DFT results

With SOGGA, we obtain for MgZn2S2Se [Imm2] a min. optical phonon freq. at Γ (imag. as negative) of 65.04 1/cm, an average high-frequency dielectric constant of 5.720 and a polarization-averaged long-wavelength refractive index of 2.392. With DFT (LDA), we obtain for CdSn2S3 [No. 44] (remark: doubtful) a min. optical phonon freq. at Γ (imag. as negative) of 33.71 1/cm. Calculations on Ti5Fe4Ga [No. 123] with SevenNet-0 (machine-learned potential) yield a min. optical phonon freq. at Γ (imag. as negative) of 32.03 1/cm. Calculations on RuNiCu [No. 44] with MACE-MPA-0 (machine-learned potential) yield a min. optical phonon freq. at Γ (imag. as negative) of 147.8 1/cm. Calculations on TiNi5Cu2 [No. 139] with DFT-PBEsol yield a min. optical phonon freq. at Γ (imag. as negative) of 158.2 1/cm. Calculations on Ti4AlC2S [No. 187] with DFT-PBEsol yield a min. optical phonon freq. at Γ (imag. as negative) of 129.5 1/cm. With DFT-PBEsol, we obtain for CsInBr2 [No. 15] a min. optical phonon freq. at Γ (imag. as negative) of 23.89 1/cm. With PET-MAD-S 1.6 (machine-learned potential), we obtain for CsBeF3 [P212121] (remark: doubtful) a min. optical phonon freq. at Γ (imag. as negative) of 15.21 1/cm. With MACE-MPA-0 (machine-learned potential), we obtain for Ca3Ir2Zn3 [Cmcm] a min. optical phonon freq. at Γ (imag. as negative) of 30.07 1/cm. With MACE-MPA-0 (machine-learned potential), we obtain for V2Mn3Al [No. 123] a min. optical phonon freq. at Γ (imag. as negative) of 126.4 1/cm. Calculations on Ti4VGe3 [No. 140] with PET-OMAD-S (machine-learned potential) yield a min. optical phonon freq. at Γ (imag. as negative) of 104.7 1/cm. Calculations on MnFeAl [I4mm] with PET-OMat-S (machine-learned potential) yield a min. optical phonon freq. at Γ (imag. as negative) of 279.4 1/cm.